Calculated properties

ωB97M-V//ωB97X-D3(BJ) run on gaseous Fe(CO)3(NH3), name: amminetricarbonyliron finished: ground-state spin multiplicity = 3